| compound | space group | theory | result |
|---|---|---|---|
| tetragonal GdScSi | I4/mmm | r2SCAN meta-GGA | electrons per atom (filled shells, Gd 5d) 2.2; band centre from the Fermi level (filled shells, Gd 5d) -1.74 eV; electrons per atom (filled shells, Gd 4f) 7.0; band centre from the Fermi level (filled shells, Gd 4f) -5.32 eV; electrons per atom (filled shells, Sc 3d) 1.8; band centre from the Fermi level (filled shells, Sc 3d) -1.58 eV |
| monoclinic Na2BiPuS4 | P2/m | r2SCAN meta-GGA | electrons per atom (filled shells, S 3p) 4.8; band centre from the valence band top (filled shells, S 3p) -2.74 eV |